{"compound": "TlGaSSe", "space_group": "P3m1", "system": "+0.75% [1-100] uniaxial strain", "method": "HSE06+D3", "volume [Å³ per atom]": 26.2}